Computed values

1. NaReF$_6$ (space group #225), W atom occupying a Re lattice site (WRe), 1 of 4 replaced: DFT-r2SCAN (remark: doubtful: the run may have ended in a false, metastable or unconverged electronic or spin state) average nearest-neighbor distance at the 6-coordinate dopant site 1.858 Å
2. SbBO3, Ti substituting for Sb in a sheet, 1 in 6: DFT-HSE06 (remark: doubtful) electron affinity χ 1.8 eV
3. YPd6Zn5 (space group Cmmm), (010) surface, 6.2 Å film: DFT-PBEsol mean density of states in a window of roughly ±0.2 eV centred on E$_F$ 0.433 states/eV per atom
4. YbNi$_4$P$_2$ (space group #136), neutral Ni vacancy (VNi), supercell size: 28 atoms: r2SCAN-L mean density of states in a window of roughly ±0.4 eV centred on E$_F$ 0.707 states/eV per atom
5. Mn$_3$Al$_4$ (space group #139): DFT-PBEsol cell length a 2.934 Å, cell parameter along the c axis 20.22 Å
6. germanium monophosphide, Se atom occupying a P lattice site (SeP) in a sheet, 1 of 24 replaced: r2SCAN+SOC (remark: doubtful: it includes the strain energy of another functional's geometry) ΔE$_{sub}$ 0.7 eV
7. KH3Cu2P2O8F2 (space group C2/m), neutral H vacancy (1-fold site), 36-atom cell, from the pure elements: SCAN+rVV10 (remark: doubtful: it includes the strain energy of another functional's geometry) formation energy E$_f$ 2.1 eV
8. K$_4$PdP$_2$S$_8$ (space group #2), Te atom occupying a S lattice site (TeS) (site 4 of 4), 1 of 16 replaced: DFT-HSE06 computed largest eigenvalue gap in the neighborhood of the Fermi level 2.510 eV, computed HOMO-LUMO gap 2.510 eV
9. Be$_{12}$Au (space group #139), In atom occupying an Au lattice site (InAu), 1 of 4 replaced: optB86b-vdW mean density of states in a window of roughly ±0.4 eV centred on E$_F$ 0.253 states/eV per atom
10. BiSF (space group #62), two-dimensional structure, 3L: HISS+SOC computed VBM–CBM gap 2.4 eV
11. ScAgTe$_2$ (space group #10), neutral Te vacancy (VTe) (site 2 of 2), vs. pure elements, 32 atoms/cell: DFT-PBEsol formation energy E$_f$ 1.7 eV
12. HfIr3B4 (space group P-3), neutral Ir vacancy, 48-atom cell, from the pure elements: PET-OMat-S (machine-learned potential) formation energy E$_f$ 2.8 eV
13. Gd$_3$BiO$_7$ (space group #63), neutral O vacancy (VO) (site 1 of 4), vs. pure elements, 44 atoms/cell: DFT-r2SCAN (remark: doubtful: it includes the strain energy of another functional's geometry) formation energy E$_f$ 2.3 eV
14. CaMg$_{11}$Pd (space group #2), neutral Pd on the Mg site (PdMg) (next to 2 Ca, 9 Mg and 1 Pd), supercell size: 26 atoms: GAM mean density of states in a window of roughly ±0.4 eV centred on E$_F$ 0.482 states/eV per atom
15. Ta2Nb4CN5 (space group P-6m2), neutral Nb-on-Ta antisite, 48-atom cell: DFT-PBEsol mean density of states in a window of roughly ±0.4 eV centred on E$_F$ 0.293 states/eV per atom
16. Si$_3$CGe$_2$ (space group #156), As atom occupying a Ge lattice site (AsGe) (site 1 of 2), 1 of 8 replaced: DFT-r2SCAN ΔE$_{sub}$ -0.1 eV